First-principles data

DFT-r2SCAN run on Y2IrGe (Amm2) finished: rigidity modulus = 36 GPa, Young's modulus (Y) = 97 GPa
the study of a defect (r2SCAN, against HSE06's band edges) run on ZnGaAlO4 (Imma), Cr on Ga's site finished: defect formation energy at mid-gap under the most favorable growth conditions = -0.08 eV
DFT-HSE06 run on scheelite-type KTcO4 finished: theoretical E_gap = 4.76 eV
DFT-HSE06 run on Na2GaBO4 (I-4) finished: theoretical smallest direct gap = 5.88 eV
DFT-r2SCAN run on LaSeS (P21/c) finished: formation energy per atom = -2.10 eV/atom
DFT-r2SCAN run on Sc5As2 (C2/c) finished: formation energy per atom = -0.91 eV/atom
DFT-HSE06 run on YNbN2 (P63/mmc) finished: theoretical E_gap = 0.27 eV
DFT-r2SCAN run on HfMoAl (Cmcm) finished: formation energy per atom = -0.36 eV/atom
DFT-r2SCAN run on RaPtSi3 (I4mm), (001) surface finished: surface energy per unit area = 0.77 J m-2
the study of adsorption in HSE06 (starting from r2SCAN's structures) run on Hf3GaN (Cmcm), (130) surface finished: DFT-HSE06 adsorption energy of atomic hydrogen = -1.408 eV
DFT-r2SCAN run on U2NiC2 (I4/mmm), (110) surface finished: surface energy per unit area = 1.42 J m-2
DFT-r2SCAN run on ScPdAg2 (I4/mmm), (111) surface finished: electron work function = 4.06 eV